Simulation summary

Q: What does GGA-PBEsol give for the band of the symmetric Si-C stretch of CH3 bonded to Si (mixed with the motion of the slab's own bonds; 4 modes per cell) on TMS-functionalized SiO₂(101) (α-cristobalite, 2.4 OTMS and 2.4 OH per nm²) (lateral cell size 1.6 nm²) (remark: such values missed their lab check in r2SCAN+rVV10; one of several forms of this termination; less sure, as it couples to atoms that were held)?
A: The intensity-weighted harmonic frequency ΣI_iω_i/ΣI_i is 587 cm-1.

Q: What does GGA-PBEsol give for the band of the antisymmetric Si-H stretch of SiH3 bonded to Ge (2 modes per cell) at the reacting site after the step SiH4(g) → SiH3* + H* (at the two atoms of one dimer (bare Si and bare Ge)) on Si(001)-2×1 with adsorbed H on all spectator sites (lateral cell size 2.4 nm²) (remark: the product may have lower forms)?
A: The intensity-weighted harmonic frequency ΣI_iω_i/ΣI_i is 2152 cm-1.